{"compound": "gaseous PtBr2(CO)2", "system": "name: dibromodicarbonylplatinum", "method": "G0W0@ωB97X-D3(BJ)//ωB97X-D3(BJ)", "remark": "not checked against measurements", "binding energy of occupied level 1 counted down from the HOMO, degenerate levels counted once [eV]": 9.6, "binding energy of occupied level 2 counted down from the HOMO, degenerate levels counted once [eV]": 9.8, "binding energy of occupied level 3 counted down from the HOMO, degenerate levels counted once [eV]": 9.9, "binding energy of occupied level 4 counted down from the HOMO, degenerate levels counted once [eV]": 10.2, "binding energy of occupied level 5 counted down from the HOMO, degenerate levels counted once [eV]": 11.1, "binding energy of occupied level 6 counted down from the HOMO, degenerate levels counted once [eV]": 11.9}